Compound, Symmetry, Theory, Remark, Formation energy [eV per atom]
SbBiTe₃, "C2/m, No. 12", HSE06+D3(BJ), doubtful: it includes the strain energy of another functional's geometry, -0.14
Ca₂LaYAl₄Si₄, "C2/m, No. 12", r2SCAN meta-GGA, -, -0.53
Pb₅Si₁₀C, "P3m1, No. 156", MACE-MPA-0 (machine-learned potential), -, 0.40
C₄H₆, "C2/m, No. 12", r²SCAN+rVV10, doubtful: it includes the strain energy of another functional's geometry, 0.03